tetragonal Ti4NiAu intermetallic in P4/mmm, tetragonal by PET-OMat-S (machine-learned potential) => frequency of the lowest Γ-point optical mode (negative values denote imaginary frequencies) 80.62 cm^-1
orthorhombic HgSnBiSb (mercury tin bismuth antimonide) in I212121, orthorhombic by r2SCAN+SOC => V/N 36.7 Å^3/atom
monoclinic AlInGaBSbAs3 in Pm, monoclinic by LAK => calculated E_gap 0.71 eV
orthorhombic CaYSi2 (calcium yttrium silicide) in Amm2, orthorhombic by DFT (r2SCAN) => average DOS within approximately ±0.2 eV of the Fermi level 0.529 states/eV per atom, mean carrier speed at the Fermi energy 3.592 10⁵ m/s, Drude plasma energy ħω_p averaged over directions 3.204 eV, directionally averaged resistivity–mean free path product 20.75 10⁻¹⁶ Ω m²
hexagonal ScC2 (scandium carbide) in P6/mmm, hexagonal by PET-OMAD-S (machine-learned potential) (remark: doubtful: it relaxed to a cell whose proportions differ from the given one's by over 8%) => V/N 8.3 Å^3/atom
ZnGeP2 in P-4m2, +3% biaxial strain in the (001) plane by mBJ => calculated smallest valence-to-conduction band gap at the same k-point 0.808 eV; vs measured: unstrained ZnGeP2 (chalcopyrite, I-42d): smallest direct gap = 2.34 eV (298 K, at Gamma)
MgHgZnTe3 in Cm by DFT (PBEsol) => formation energy -0.44 eV atom⁻¹
monoclinic Cr2TiNbHf2N6 in C2, monoclinic by PET-OMat-S (machine-learned potential) (remark: doubtful: the cell and its end members may not have kept one structure) => mixing energy relative to CrTiHfN3 and CrNbHfN3 in the Imm2 structure 0.663 meV per atom
monoclinic Mo3WO12 (molybdenum tungsten oxide) in Cm, monoclinic, ε_biax = +1.2% in the (001) plane by DFT (r2SCAN) (remark: without LO-TO splitting) => top zone-centre optical mode 1021 cm^-1
HP-Bi2O3 in P31c, -0.8% biaxial strain in the (0001) plane by hybrid DFT (HSE06) => calculated smallest valence-to-conduction band gap at the same k-point 2.716 eV, total energy per atom referenced to zero strain 0.734 meV per atom, half-trace of the in-plane stress tensor (compression negative) -0.835 GPa; vs measured: unstrained Bi2O3 (β, tetragonal, P-421c): band gap = 2.58 eV
rhombohedral Al2NP in R3m, rhombohedral by SCAN+rVV10 => V/N 14.9 Å^3/atom
tetragonal ZnIn2SnAs4 (zinc indium tin arsenide) in I-42m, tetragonal, fixed ZnIn2SnP4 cell by hybrid DFT (HSE06) => calculated E_gap 1.06 eV
monoclinic SiO2 in C2, monoclinic, uniaxially strained by +1.5% along [100], zero transverse strain by DFT-LDA => total energy per atom referenced to zero strain 0.804 meV per atom, uniaxial normal stress (compression negative) 1.058 GPa
TiWMoIr in F-43m by DFT (PBEsol) => calculated E_gap 0.00 eV
orthorhombic Ir2CrGaO8 (iridium chromium gallium oxide) in Immm, orthorhombic by LDA+U => total magnetic moment per atom 0.15 μB per atom
monoclinic InAlTe2 (indium aluminum telluride) in C2/m, monoclinic by PET-OMAD-S (machine-learned potential) => frequency of the lowest Γ-point optical mode (negative values denote imaginary frequencies) -28.33 cm^-1